compound & system & theory & remark & ground-state spin multiplicity \\
\hline
gaseous IrH2Cl⁺ & cation of: chlorodihydridoiridium & ωB97M-V//ωB97X-D3(BJ) & - & 2 \\
gaseous ReI5⁻ & anion of: rhenium pentaiodide & ωB97M-V//ωB97X-D3(BJ) & - & 4 \\
gaseous IrF5 & - & ωB97M-V//ωB97X-D3(BJ) & a ground state's spin is unsure & 3 \\
gaseous Co(HCOO)(CO)3 & - & ωB97M-V//ωB97X-D3(BJ) & - & 3 \\
gaseous NiCl2(cod)⁻ & anion of: dichloro(1,5-cyclooctadiene)nickel & ωB97M-V//ωB97X-D3(BJ) & - & 2 \\
gaseous Cr(acac)2⁺ & cation of: bis(acetylacetonato)chromium & ωB97M-V//ωB97X-D3(BJ) & - & 4 \\
gaseous TaI⁻ & anion of: tantalum monoiodide & ωB97M-V//ωB97X-D3(BJ) & - & 4 \\
gaseous SiH(NCO) & name: hydrido(isocyanato)silicon & ωB97M-V//ωB97X-D3(BJ) & - & 1 \\
gaseous IrCp(PMe3)⁻ & anion of: (cyclopentadienyl)(trimethylphosphine)iridium & ωB97M-V//ωB97X-D3(BJ) & - & 2 \\
gaseous ReBr4⁺ & cation of: rhenium tetrabromide & ωB97M-V//ωB97X-D3(BJ) & - & 3 \\
gaseous MoCpCl(CO)⁻ & anion of: carbonylchloro(cyclopentadienyl)molybdenum & ωB97M-V//ωB97X-D3(BJ) & - & 2 \\
gaseous MoOCl(NMe2) & name: chloro(dimethylamido)oxomolybdenum & ωB97M-V//ωB97X-D3(BJ) & a ground state's spin is unsure & 3 \\
gaseous Zr(NMe2)2 & name: bis(dimethylamido)zirconium & ωB97M-V//ωB97X-D3(BJ) & a ground state's spin is unsure; spin-contaminated & 1 \\
gaseous ZrCpCl2⁻ & anion of: dichloro(cyclopentadienyl)zirconium & ωB97M-V//ωB97X-D3(BJ) & a ground state's spin is unsure & 3 \\
gaseous InMe(SMe)⁻ & anion of: (methanethiolato)(methyl)indium & ωB97M-V//ωB97X-D3(BJ) & - & 1 \\
gaseous [Ag(NH2)]2 & - & ωB97M-V//PBE0-D3(BJ) & - & 1 \\